First-principles data

Compound	Space group	Case	Method	Remark	Result
isolated neutral B–Re diatomic system	-	lowest state found, classical two-body scattering using the repulsive portion of V(R), COM collision energy	scalar-relativistic LDA	not checked against measurements	transport cross section at 100 eV 2.48 Å²; transport cross section at 300 eV 1.46 Å²; transport cross section at 1000 eV 0.712 Å²; transport cross section at 3000 eV 0.326 Å²
acid hydrolysis of the Si–N bond in the silicon nitride cluster model Si(NHSiH3)2(OH)-NHSiH3 by H3O⁺ in aqueous solution	-	plus 3 explicit H2O, etchant conc. 1 M, proceeding associatively	B3LYP-D4/C-PCM	this method missed its lab check; ωB97M-V's Si-N barriers are far below those from measured etch rates	G(top) − G(bottom) at 25 °C for the two points that set the ωB97M-V barrier 54.3 kJ mol⁻¹
NaCu4Sb2	R-3m	r2SCAN-optimized geometry	LAK	-	average carrier speed at the Fermi level 8.46 ×10⁵ m/s
HfO2 (polar orthorhombic Pca2₁) doped with Er on 6.25% of the cation sublattice and charge-balanced by vacancies on 1.56% of O sites	-	(001) film, -2% biaxial strain, one Hf30Er2O63 SQS	r2SCAN+rVV10	not checked against measurements	cell length a 5.139 Å; unit-cell dimension along the b axis 4.931 Å; c-axis length 5.140 Å
gaseous Al(CH3CH(CH2)CH3)2(CH2CHCH2)	-	10 Pa mixed with 100 Pa of N2	unimolecular rate theory on ωB97M-V//PBE0-D3(BJ)	this method missed its lab check on main-group rates	log10 of an upper bound on the summed rates of all one-step unimolecular decomposition channels in s⁻¹ at 100 °C -3.0; log10 of an upper bound on the summed rates of all one-step unimolecular decomposition channels in s⁻¹ at 200 °C 0.5; log10 of an upper bound on the summed rates of all one-step unimolecular decomposition channels in s⁻¹ at 300 °C 2.7; log10 of an upper bound on the summed rates of all one-step unimolecular decomposition channels in s⁻¹ at 400 °C 4.3; temperature at which the maximum estimate of the total one-step unimolecular dissociation rate reaches 0.01 s⁻¹ 125 °C
Heusler Ni2TiIn	-	r2SCAN-optimized geometry	PBEsol	the lattice has imaginary phonons at 295 K in one or more functionals	average carrier speed at the Fermi level 3.02 ×10⁵ m/s
3C-SiC	F-43m	Bi on Si's site, charge +1, no free-carrier scattering, 1e20 defects/cm³	HSE06 (partly with r2SCAN force constants) + T-matrix and Boltzmann transport	the same calculation in r2SCAN missed its lab check on dopants that give free carriers; the defect's scattering is probably a little low; from a small supercell, whose images affect the defect strongly	κph at T = 200 K 204 W m⁻¹ K⁻¹; κph at T = 400 K 149 W m⁻¹ K⁻¹; κph at T = 600 K 114 W m⁻¹ K⁻¹
amorphous mixed oxide of indium, gallium and zinc in the atomic proportions 2:3:1	-	O atom (neighbours Ga at 1.94 Å (which has 5 O), Ga at 1.95 Å (5 O), Ga at 2.15 Å (5 O), In at 2.18 Å (5 O); 2.49 Å from the defect) at an O vacancy (charge 0; the missing O was bonded to 1 In and 2 Ga; nearest metals Ga at 1.5 Å, Ga at 1.5 Å, In at 2.3 Å, Ga at 2.7 Å and Ga at 3.5 Å)	LAK ΔSCF on r2SCAN geometries	not checked against measurements; a learned potential made the glass	ΔEB(O 1s) with respect to the pristine-film O average 0.18 eV
isomerization of the cyclic adsorbate cyclo[CCHCHCHCH]* to ring-opened CHCHCHCHC* on Ir(211)	-	-	harmonic transition-state theory on optB88-vdW//rev-vdW-DF2	the same calculation in rev-vdW-DF2 missed its lab check on barriers	decadic logarithm of the forward rate coefficient in s⁻¹ at 200 °C 1.3; decadic logarithm of the forward rate coefficient in s⁻¹ at 300 °C 3.3; decadic logarithm of the forward rate coefficient in s⁻¹ at 400 °C 4.8; log10(k_−1/s⁻¹), reverse step, T = 300 °C 0.9
an adlayer of atomic H on Al/Ru-terminated RuAl(110)	-	1.01 nm² cell	RPBE//rev-vdW-DF2	not checked against measurements	ΔEf per adsorbate at 15.8 nm^-2 vs. H2(g), mean -0.40 eV; ΔEf per adsorbate at 17.8 nm^-2 vs. H2(g), mean -0.37 eV; ΔEf per adsorbate at 21.7 nm^-2 vs. H2(g), mean -0.33 eV; ΔEf per adsorbate at 23.7 nm^-2 vs. H2(g), mean -0.30 eV
amorphous In2O3	-	O atom (bonded to 4 In; 3.44 Å from the defect) at an O vacancy (charge +2; the missing O was bonded to 3 In; nearest metals In at 2.2 Å, In at 2.6 Å, In at 2.7 Å, In at 3.4 Å and In at 3.7 Å)	r2SCAN	not checked against measurements; a learned potential made the glass; includes a lasting rearrangement of the glass; without the cell's charged background, about 0.2 eV higher per unit of positive charge; with the core hole its sign may differ	initial-state chemical shift of the O 1s binding energy from its mean in the defect-free film 0.69 eV; ΔEB(O 1s, initial state) with respect to the same site in the defect-free cell 0.31 eV
Ge-doped t-ZrO2 (P42/nmc) with 3.12% cation substitution and 1.56% of O sites vacant, the vacancies left uncompensated	-	zero stress, one Zr31GeO63 special quasirandom structure (SQS)	r2SCAN+rVV10	not checked against measurements	mean high-frequency relative permittivity 5.16
rutile-type TiO2 with 1 substitutional Mg on the Ti sublattice and 1 vacancy on the O sublattice per 8-formula-unit cell	-	single-domain (110) thin film coherent with SnO2, at 0 K and constant strain, energetically preferred among sampled configurations, P1 structure, axes a ≤ b of the rutile parent cell	r2SCAN+rVV10 with PBEsol's Born charges and ε∞	this method missed its lab check; for one orientation of the dopants; the cell is polar, so this may be a frozen ferroelectric's response; undoped rutile TiO2 comes out much too soft	Tr(ε_static)/3 36.0; static relative permittivity along the film normal 32.8; total (electronic + ionic) dielectric constant along a 37.1; static dielectric constant along b 41.3; static dielectric constant along c 29.6
α-BeO	-	F-on-O substitution (F_O), most favourable atomic arrangement for each defect charge	HSE06	not checked against measurements	CTL (+1/-1) referenced to the valence band edge, cell volume changed hydrostatically by -1.5% 7.899 eV; CTL (+1/-1) referenced to the valence band edge, cell volume changed hydrostatically by +1.5% 7.753 eV; defect level E(+1/-1) − Ev, (001) biaxial strain of -2% 7.795 eV; defect level E(+1/-1) − Ev, (001) biaxial strain of +2% 7.698 eV; Fermi level above EV at which the stable charge state changes between +1 and -1, for the lowest-energy defect orientation at -1% strain under uniaxial stress along [100] 7.825 eV; Fermi level above EV at which the stable charge state changes between +1 and -1, for the lowest-energy defect orientation at +1% strain under uniaxial stress along [100] 7.798 eV
polar orthorhombic (Pca21) HfO2 with Gd on 12.5% of the cation sites and compensating vacancies on 3.12% of the O sites	-	stress-free, one quasi-random Hf28Gd4O62 cell, uniform polarization reversal through the tetragonal structure	r2SCAN+rVV10	this method missed its lab check; real films switch at far lower fields	intrinsic coercive field from the maximum slope of the switching path, forward 9.8 MV/cm; intrinsic switching field from the maximum slope of the energy path, backward 2.1 MV/cm
amorphous SiO2 with a methylated surface, used as a model of SiOCH, having 2.8 Si-CH3 and 1.4 OH per square nanometer	-	reaction Ru(PhEt)(Et-chd) → Ru(PhEt)* + Et-chd (Ru(PhEt)(Et-chd) = (1-ethyl-1,4-cyclohexadiene)(ethylbenzene)ruthenium) at a full inhibitor layer of bis(dimethylamino)dimethylsilane (bound by SiMe2(NMe2)2 + H* → SiC4H12N* + C2H7N; 0.7 per nm²), A = 1.45 nm² per cell	r2SCAN+rVV10	not checked against measurements; a spectator ligand has slipped on or left its metal; one patch of a glass that a learned potential made; the slab may have a lower form	reaction energy from the separated reactants to the separated products 3.29 eV